Computed values

According to r2SCAN, Ca3SnH2 (space group Cmcm) has a mean energy of the longitudinal polar phonons of 29 meV.
According to r2SCAN with spin–orbit coupling, electrons in scandium trifluoride (space group P6/mmm) has an absolute Seebeck coefficient S(T = 600 K) at doping level N = 1e+18 cm⁻³ of -777 uV/K, an absolute Seebeck coefficient S(T = 600 K) at doping level N = 1e+19 cm⁻³ of -578 uV/K, an absolute Seebeck coefficient S(T = 600 K) at doping level N = 1e+20 cm⁻³ of -380 uV/K and an absolute Seebeck coefficient S(T = 600 K) at doping level N = 1e+21 cm⁻³ of -185 uV/K.
At the r2SCAN+rVV10 and r2SCAN level, bismuthyl nitrate (space group Aem2) shows a Raman shift Δν̃ of the most intense peak of 84 cm⁻¹, an integrated intensity of the strongest Raman line as a percentage of the total of 26, a scattering efficiency of the strongest Raman line of 420 ×10⁻⁹ per cm per sr, a total Raman scattering efficiency of 1600 ×10⁻⁹ per cm per sr and a mean optical dielectric constant of 4.05.
At the r2SCAN+rVV10 level, As₂BaCa₂ (space group P3̄m1) (at 300 K) shows a phonon frequency below which 50% of the heat is carried of 49 cm⁻¹ and a phonon frequency below which 90% of the heat is carried of 112 cm⁻¹.
At the r2SCAN+U+rVV10 level, vanadium(III) oxybromide (space group Pmmn) (at 600 K) shows a size of cubic forces relative to harmonic forces in per cent for classical thermal motion of 23, a four-phonon percentage of the total scattering rate of heat-carrying phonons of 26 and a percentage contribution of tunneling to thermal conductivity of 4.
At the r2SCAN with spin–orbit coupling level, holes in CaCuS₂ScSe (space group Cmcm) (remark: The undoped crystal's own electrons and holes change the coefficient by 10 μV/K or more up to 10¹⁸ per cm³ at 900 K, and the second set's often at heavier doping and lower temperature too. Those values hang on the gap, and on giving electrons and holes the same relaxation time. r2SCAN usually makes a gap too narrow. HSE06 gives these bands a gap of 1.64 eV) shows a maximum S²σ/τ at 300 K for abs(S) ≥ 100 μV/K of 11 ×10¹⁰ W/(m K² s).
According to r2SCAN+rVV10, BiCsTe₃Zn (space group Cmcm) (at 300 K) has a κL,a of 1.3 W/m-K, a lattice thermal conductivity κl in the b direction of 0.39 W/m-K and a lattice part of the thermal conductivity along c of 1.0 W/m-K.
According to r2SCAN, ZnInCrSe4 (space group Imma) has a specific isochoric heat capacity cv at T = 298 K of 0.302 J/g·K.
At the r2SCAN level, Ba₃BiO₆Sr (space group R3̄) shows a minimum Bi–O interatomic distance of 2.14 angstrom, a minimum Sr–O interatomic distance of 2.50 angstrom and a minimum Ba–O interatomic distance of 2.57 angstrom.
At the r2SCAN+rVV10 level, 1T-zirconium(IV) sulfide shows an average frequency weighted by the Zr partial VDOS of 155 cm⁻¹ and an average frequency weighted by the S partial VDOS of 251 cm⁻¹.
According to r2SCAN, B6O (space group R-3m) has a highest longitudinal-optic (LO) polar mode frequency of 1113 cm⁻¹.
At the r2SCAN+rVV10 level, CdSe₂Zn (space group Cm) (at 300 K) shows a cutoff frequency for 50% of the phonon heat transport in 100 nm grains of 43 cm⁻¹ and a cutoff frequency for 90% of the phonon heat transport in 100 nm grains of 106 cm⁻¹.